{"formula": "NH3* → NH2* + H* on Ru(10-15) already carrying 8.9 × 10¹⁴ O adatoms/cm²", "case": "slab cell with a surface area of 1.35 nm²", "xc": "optB88-vdW//rev-vdW-DF2", "remark": "the same calculation in rev-vdW-DF2 missed its lab check on clean surfaces' barriers; the layer rearranges into a higher form than its reference, and a lower one may exist; the barrier may be too high, as the path starts above the reactants' lowest state; the search may have missed a lower arrangement of the layer", "activation barrier from the adsorbed reactant [eV]": 1.72, "reverse activation barrier from the separately adsorbed products [eV]": 1.06}
{"formula": "dissociation of adsorbed HfCl2 into adsorbed HfCl and Cl on the Hf/N-terminated HfN(100) surface", "xc": "rev-vdW-DF2", "remark": "this method missed its lab check", "activation barrier from the adsorbed reactant [eV]": 1.28}
{"formula": "the reaction CH3NC(CH3)(O)NCH3* → Me-amd* + O* on Ni(111)", "case": "Me-amd: N,N'-dimethylacetamidinate", "xc": "r²SCAN+rVV10//rev-vdW-DF2", "remark": "the same calculation in rev-vdW-DF2 missed its lab check", "activation barrier from the adsorbed reactant [eV]": 0.12}
{"formula": "MoF* → Mo* + F* on Mo(321)", "xc": "optB88-vdW//rev-vdW-DF2", "remark": "the same calculation in rev-vdW-DF2 missed its lab check", "activation barrier from the adsorbed reactant [eV]": 0.36}
{"formula": "COH_ads → CO_ads + H_ads on silicon-terminated tetragonal MoSi2(112)", "xc": "r²SCAN+rVV10//rev-vdW-DF2", "remark": "the same calculation in rev-vdW-DF2 missed its lab check", "activation barrier from the adsorbed reactant [eV]": 1.02}
{"formula": "CHCHC(a) → CHC(a) + CH(a) on the iridium (211) surface", "xc": "r²SCAN+rVV10//rev-vdW-DF2", "remark": "the same calculation in rev-vdW-DF2 missed its lab check", "activation barrier from the adsorbed reactant [eV]": 1.37}
{"formula": "splitting of adsorbed SiC into C and Si adatoms on Al/Ni-terminated NiAl(110)", "xc": "r²SCAN+rVV10//rev-vdW-DF2", "remark": "the same calculation in rev-vdW-DF2 missed its lab check", "activation barrier from the adsorbed reactant [eV]": 0.76}
{"formula": "reaction Sc(Me-amd)* → Sc* + Me-amd* on Al/Sc-terminated Al3Sc(111)", "case": "Me-amd: N,N'-dimethylacetamidinate", "xc": "rev-vdW-DF2", "remark": "this method missed its lab check", "activation barrier from the adsorbed reactant [eV]": 1.77}
{"formula": "reaction Pt(MeCp)* → Pt* + (MeCp)* on Si-terminated PtSi(011) (axes b < a < c)", "xc": "rev-vdW-DF2", "remark": "this method missed its lab check; the saddle is mainly another motion than the bond's breaking", "activation barrier from the adsorbed reactant [eV]": 0.61}
{"formula": "decomposition of adsorbed CCC to adsorbed C2 and adsorbed atomic carbon on Si-terminated NbSi2(10-12)", "xc": "rev-vdW-DF2", "remark": "this method missed its lab check; the surface itself rearranges; the saddle has no imaginary mode on a rigid slab; the barrier may be too low, as DFT didn't follow the whole path", "activation barrier from the adsorbed reactant [eV]": 2.05}
{"formula": "reaction Ti(N(CH3)2)2(NH3)Cl* → Ti(N(CH3)2)2(HCl)(NH2)* on N/Ti-terminated TiN(100)", "xc": "RPBE//rev-vdW-DF2", "remark": "the top lies below the separated reactants or products", "activation barrier from the adsorbed reactant [eV]": 1.60}
{"formula": "surface reaction SiHF3_ads → SiHF2_ads + F_ads on single-crystal Rh(211)", "xc": "RPBE//rev-vdW-DF2", "remark": "it probably has a faster way to split; DFT didn't follow the whole path; the reactant is unbound in this method, so this means little", "activation barrier from the adsorbed reactant [eV]": 0.84}
{"formula": "Al(C2H5)3(ads) → Al(C2H5)2(ads) + C2H5(ads) on θ-CuAl2(001) (Al termination, acetylacetonate precoverage 1.1 nm⁻²)", "case": "1.83 nm² cell, acac: acetylacetonate", "xc": "rev-vdW-DF2", "remark": "this method missed its lab check on clean surfaces' barriers; the surface itself rearranges; it may split as it lands", "activation barrier from the adsorbed reactant [eV]": 0.28}
{"formula": "dissociation of Ni(CH3NC(CH2)NCH3)* into Ni* and CH3NC(CH2)NCH3* on Si-terminated NiSi2(111)", "xc": "r²SCAN+rVV10//rev-vdW-DF2", "remark": "the same calculation in rev-vdW-DF2 missed its lab check", "activation barrier from the adsorbed reactant [eV]": 0.92}
{"formula": "dissociation step cyclo[CH(SiI2)CHCHCHCH]_ads → Cp_ads + SiI2_ads on a δ-Ni2Si(100) slab terminated by Ni (bulk cell axes b < a < c)", "xc": "rev-vdW-DF2", "remark": "this method missed its lab check", "activation barrier from the adsorbed reactant [eV]": 1.37}
{"formula": "the reaction Al(CH2CHCH2)(C2H5)* → Al(CH2CHCH2)* + C2H5* on Al/Ir-terminated IrAl(110)", "xc": "r²SCAN+rVV10//rev-vdW-DF2", "remark": "the same calculation in rev-vdW-DF2 missed its lab check", "activation barrier from the adsorbed reactant [eV]": 1.01}